Calculated properties

When orthorhombic Re$_3$Ni [Pmmn] is calculated with r2SCAN+rVV10, the crystallographic density D$_x$ is 18.98 g/cc, the energy relative to competing phases is 25 meV/atom, the cohesive energy per atom is 7.32 eV atom⁻¹ and the N(E$_F$) is 0.45 per eV per atom. When 1T-NbTe2 [P-3m1] is calculated with r2SCAN+D4, the crystallographic density D$_x$ is 6.98 g/cc, the energy relative to competing phases is 31 meV/atom and the N(E$_F$) is 0.56 per eV per atom. When NbTe2 (C2/m) is measured, the density is 7.6 g/cm³. We ran DFT (r2SCAN) on Ni3 Sm1 Zn9 [C2/m] and found that its crystallographic density D$_x$ is 8.23 g/cc, its energy relative to competing phases is 14 meV/atom and its N(E$_F$) is 0.45 per eV per atom. When orthorhombic Ca$_{23}$PdSn$_4$O$_{32}$ [Cmmm] is calculated with r2SCANh, the crystallographic density D$_x$ is 3.92 g/cc and the energy relative to competing phases is 32 meV/atom. When hexagonal VWSe$_2$S$_2$ [P$\bar{6}$m2] is calculated with DFT (r2SCAN), the crystallographic density D$_x$ is 6.25 g/cc, the energy relative to competing phases is 23 meV/atom and the cohesive energy per atom is 4.79 eV atom⁻¹. When Ba3Au3Zn [Cmcm] is calculated with r2SCAN+rVV10, the crystallographic density D$_x$ is 8.50 g/cc, the energy relative to competing phases is 47 meV/atom, the cohesive energy per atom is 3.45 eV atom⁻¹ and the N(E$_F$) is 0.57 per eV per atom. We ran r2SCAN+U on trigonal PbNi$_2$F$_6$ [P$\bar{3}$1m] and found that its crystallographic density D$_x$ is 5.72 g/cc and its energy relative to competing phases is 16 meV/atom. When orthorhombic Ca$_2$NbO$_4$Cl [Pbcm] is calculated with DFT (r2SCAN), the crystallographic density D$_x$ is 3.41 g/cc, the energy relative to competing phases is 58 meV/atom and the cohesive energy per atom is 5.98 eV atom⁻¹. We ran r2SCAN+rVV10 on monoclinic HgGeSe [P2$_1$/m] and found that its crystallographic density D$_x$ is 7.65 g/cc, its energy relative to competing phases is 75 meV/atom, its cohesive energy per atom is 2.58 eV atom⁻¹ and its N(E$_F$) is 0.04 per eV per atom. We ran DFT (r2SCAN) on Li4GeO4 [Cmcm] and found that its crystallographic density D$_x$ is 3.19 g/cc, its energy relative to competing phases is -32 meV/atom and its cohesive energy per atom is 4.54 eV atom⁻¹. When orthorhombic perovskite calcium hafnium sulfide is calculated with DFT (r2SCAN), the crystallographic density D$_x$ is 4.78 g/cc, the energy relative to competing phases is 30 meV/atom and the cohesive energy per atom is 5.50 eV atom⁻¹. We ran r2SCAN+rVV10 on rhombohedral SrAl$_2$Sb$_2$O$_7$ [R32] and found that its crystallographic density D$_x$ is 4.33 g/cc, its energy relative to competing phases is 46 meV/atom and its cohesive energy per atom is 5.48 eV atom⁻¹. We ran DFT (r2SCAN) on triclinic Cu$_2$InAlSe$_3$S [P1] and found that its crystallographic density D$_x$ is 5.04 g/cc, its energy relative to competing phases is 25 meV/atom and its cohesive energy per atom is 3.73 eV atom⁻¹. We ran r2SCAN+U on cubic LiNi$_3$O$_4$ [Pm$\bar{3}$m] and found that its crystallographic density D$_x$ is 5.95 g/cc, its energy relative to competing phases is 64 meV/atom and its N(E$_F$) is 0.22 per eV per atom. We ran DFT (r2SCAN) on triclinic Pd$_{15}$VSe$_{32}$ [P$\bar{1}$] and found that its crystallographic density D$_x$ is 6.87 g/cc, its energy relative to competing phases is 28 meV/atom, its cohesive energy per atom is 3.39 eV atom⁻¹ and its N(E$_F$) is 0.00 per eV per atom. We ran DFT (r2SCAN) on BaNb5O8 [P4/m] and found that its crystallographic density D$_x$ is 6.71 g/cc, its energy relative to competing phases is -3 meV/atom, its cohesive energy per atom is 6.79 eV atom⁻¹ and its N(E$_F$) is 0.13 per eV per atom. We ran vdW-DF3-opt2 on monoclinic GaTe [C2/m] and found that its crystallographic density D$_x$ is 5.40 g/cc and its energy relative to competing phases is -57 meV/atom. In experiments on it, the density is 5.44 g/cm³ (monoclinic). When rhombohedral Gd(SH)S [R$\bar{3}$m] is calculated with r2SCAN+rVV10, the crystallographic density D$_x$ is 4.44 g/cc, the energy relative to competing phases is 97 meV/atom and the cohesive energy per atom is 4.66 eV atom⁻¹. When triclinic RuHg$_7$As$_8$P$_8$ [P1] is calculated with r2SCAN+rVV10, the crystallographic density D$_x$ is 6.93 g/cc, the energy relative to competing phases is 230 meV/atom, the cohesive energy per atom is 2.58 eV atom⁻¹ and the N(E$_F$) is 0.20 per eV per atom. We ran r2SCAN+rVV10 on rhombohedral Pt$_2$Ag$_3$ [R$\bar{3}$m] and found that its crystallographic density D$_x$ is 14.84 g/cc, its energy relative to competing phases is 1 meV/atom, its cohesive energy per atom is 4.38 eV atom⁻¹ and its N(E$_F$) is 0.36 per eV per atom. When hexagonal GST225 [P$\bar{3}$m1] is calculated with HSE06+D3, the crystallographic density D$_x$ is 6.46 g/cc and the energy relative to competing phases is 20 meV/atom. When Ge2Sb2Te5 (P-3m1) is measured, the density is 6.441 g/cm³ (trigonal, X-ray density). We ran r2SCAN+rVV10 on AgMg3Se4 [Pm-3m] and found that its crystallographic density D$_x$ is 5.08 g/cc, its energy relative to competing phases is 14 meV/atom, its cohesive energy per atom is 3.55 eV atom⁻¹ and its N(E$_F$) is 0.16 per eV per atom. We ran r2SCAN+rVV10 on trigonal Sr$_2$Bi$_2$S$_5$ [P$\bar{3}$m1] and found that its crystallographic density D$_x$ is 5.22 g/cc, its energy relative to competing phases is 57 meV/atom and its cohesive energy per atom is 4.02 eV atom⁻¹. When Ca5Al2Sb6 [Pbam] is calculated with DFT (r2SCAN), the crystallographic density D$_x$ is 4.29 g/cc, the energy relative to competing phases is -18 meV/atom and the cohesive energy per atom is 3.48 eV atom⁻¹. In experiments on Ca5Al2Sb6 (Pbam), the density is 4.26 g/cm³ (Ca5Ga2As6 type, single crystal, directly measured density, not X-ray). We ran hybrid DFT (HSE06) on tetragonal YCuAsO [P4/nmm] and found that its crystallographic density D$_x$ is 6.12 g/cc and its energy relative to competing phases is 69 meV/atom. When trigonal TiNbC [P3m1] is calculated with DFT (r2SCAN), the crystallographic density D$_x$ is 6.22 g/cc, the energy relative to competing phases is 69 meV/atom, the cohesive energy per atom is 6.86 eV atom⁻¹ and the N(E$_F$) is 0.55 per eV per atom. We ran DFT (r2SCAN) on cubic Hf$_7$OsO$_{16}$ [Fm$\bar{3}$m] and found that its crystallographic density D$_x$ is 11.03 g/cc, its energy relative to competing phases is 126 meV/atom and its cohesive energy per atom is 7.42 eV atom⁻¹. We ran DFT (r2SCAN) on fluorite-type scandium(II) hydride (spin polarisation off) and found that its crystallographic density D$_x$ is 2.89 g/cc, its cohesive energy per atom is 3.65 eV atom⁻¹ and its N(E$_F$) is 0.224 per eV per atom. Measurements on ScH2 (CaF2 type, Fm-3m) find a density of 2.851 g/cm³ (298 K). When rhombohedral Fe$_{12}$As$_5$ [R32] is calculated with DFT (r2SCAN), the crystallographic density D$_x$ is 7.84 g/cc, the energy relative to competing phases is 72 meV/atom, the cohesive energy per atom is 4.13 eV atom⁻¹ and the N(E$_F$) is 0.45 per eV per atom. We ran r2SCAN+rVV10 on 2H-molybdenum(IV) telluride and found that its crystallographic density D$_x$ is 7.57 g/cc, its energy relative to competing phases is -79 meV/atom and its cohesive energy per atom is 3.98 eV atom⁻¹. In the lab, it shows a density of 7.7 g/cm³ (hexagonal, 298 K) and a cohesive energy of 4.05 eV per atom (heats of formation). When brownmillerite barium indium oxide is calculated with DFT (r2SCAN), the crystallographic density D$_x$ is 6.33 g/cc, the energy relative to competing phases is 1 meV/atom and the cohesive energy per atom is 4.88 eV atom⁻¹. We ran r2SCAN+rVV10 on rhombohedral LiBiS$_2$ [R$\bar{3}$m] and found that its crystallographic density D$_x$ is 5.49 g/cc, its energy relative to competing phases is -9 meV/atom and its cohesive energy per atom is 3.45 eV atom⁻¹.